According to DFT-r2SCAN, Au1 Cl6 Cu1 K2 (space group I4/mmm, tetragonal) (+0.5% biaxial strain in the (001) plane) has an energy relative to the unstrained structure of 0.092 meV per atom and a direction-averaged in-plane stress σ_ip (positive for tension) of 0.260 GPa.
According to PET-MAD-S 1.6+D3(BJ) (machine-learned potential), Bi1 S2 Sb3 Se2 Te2 (space group Pm, monoclinic) (-3.6% uniaxial strain along [100]) has an average volume per atom of 28.7 Å3/atom.
At the DFT-PBEsol level, Ir1 O6 Sr2 Ti1 (space group C2/m, monoclinic) shows a wavenumber of the lowest-lying optical phonon at the Brillouin zone centre (negative if imaginary) of 32.23 cm^-1.
At the DFT (LDA) level, hexagonal lanthanum oxysulfide (remark: without LO-TO splitting) shows a highest Γ-point phonon frequency of 416 cm^-1.